At the PBE+D3(BJ) level, the indium gallium oxide InGaO3 (#33) (remark: doubtful: it includes the strain energy of another functional's geometry) shows an energy of mixing from In2O3 and Ga2O3 in the Pbcn structure of -2.533 meV/atom.